At the rVV10 level, Sn3S5Se (P31m, no. 157) (biaxially strained by +1.5% in the (0001) plane) shows an E(ε) − E(0) of 4.019 meV per atom and an average in-plane stress (tensile positive) of 1.736 GPa.
According to DFT (PBEsol), Y2In2GaN5 (R-3m) (-2.25% biaxial strain in the (10-10) plane) has an E(ε) − E(0) of 12.73 meV per atom and an average in-plane stress (tensile positive) of -7.631 GPa.
At the DFT (PBEsol) level, ordered MgS0.25Se0.75 (Pm-3m, no. 221) (uniaxial strain ε = +1.6% along [110]) shows an E(ε) − E(0) of 1.679 meV per atom and a uniaxial stress (tension positive) of 1.732 GPa.
At the SevenNet-0 (machine-learned potential) level, RbReCl6 (R-3, no. 148) (biaxially strained by -1% in the (10-10) plane) shows an E(ε) − E(0) of 0.254 meV per atom and an average in-plane stress (tensile positive) of -0.134 GPa.
At the r2SCAN+rVV10 level, Mg2C3 (C2/m, no. 12) (biaxially strained by +3% in the (100) plane) shows an E(ε) − E(0) of 7.981 meV per atom and an average in-plane stress (tensile positive) of 3.877 GPa.
At the CHGNet 0.3.0 (machine-learned potential) level, SrCu2O2 (I41/amd) (-0.8% uniaxial strain along [110]) shows an E(ε) − E(0) of 0.175 meV per atom and a uniaxial stress (tension positive) of -0.457 GPa.
At the PET-OMat-S (machine-learned potential) level, Ta (Im-3m) (+2% uniaxial strain along [001], other dimensions held) shows an E(ε) − E(0) of 4.886 meV per atom and a uniaxial stress (tension positive) of 4.267 GPa.
At the MACE-MPA-0 (machine-learned potential) level, tetragonal HfO2 (uniaxial strain ε = +1.5% along [001]) shows an E(ε) − E(0) of 1.908 meV per atom and a uniaxial stress (tension positive) of 3.511 GPa.
At the DFT (PBEsol) level, CuZn2GaTe4 (I-42m) (+1.6% biaxial strain in the (100) plane) shows an E(ε) − E(0) of 2.929 meV per atom and an average in-plane stress (tensile positive) of 1.056 GPa.
At the PET-MAD-S 1.6+D3(BJ) (machine-learned potential) level, hexagonal WSi2 ((10-10) plane strained biaxially by +2%, remaining dimensions unchanged) shows an E(ε) − E(0) of 17.08 meV per atom and an average in-plane stress (tensile positive) of 10.02 GPa.
According to DFT (PBEsol), Ga3NP2 (Imm2, no. 44) ((001) plane strained biaxially by +1.6%, remaining dimensions unchanged) has an E(ε) − E(0) of 6.014 meV per atom and an average in-plane stress (tensile positive) of 3.549 GPa.
At the SOGGA11 level, Sn2GeSe3 (P3m1, no. 156) (biaxially strained by +1.6% in the (11-20) plane) (remark: doubtful) shows an E(ε) − E(0) of 3.569 meV per atom and an average in-plane stress (tensile positive) of 1.682 GPa.
According to PET-OMat-S (machine-learned potential), V2In (I4/mmm, no. 139) (uniaxial strain ε = +3% along [001]) has an E(ε) − E(0) of 7.343 meV per atom and a uniaxial stress (tension positive) of 4.830 GPa.
At the optB88-vdW level, CaSnS2 (P4/mmm) (+3% biaxial strain in the (001) plane) shows an E(ε) − E(0) of 17.88 meV per atom and an average in-plane stress (tensile positive) of 3.671 GPa.
According to PBEsol+D3, delta-GaSe (P6_3mc, no. 186) (+2% strain along [11-20], no Poisson relaxation) has an E(ε) − E(0) of 2.552 meV per atom and a uniaxial stress (tension positive) of 1.859 GPa.
At the PBEsol+D3(BJ) level, Ag2CdGeS4 (I-42m, no. 121) (uniaxial strain ε = -1% along [100]) shows an E(ε) − E(0) of 0.132 meV per atom and a uniaxial stress (tension positive) of -0.193 GPa.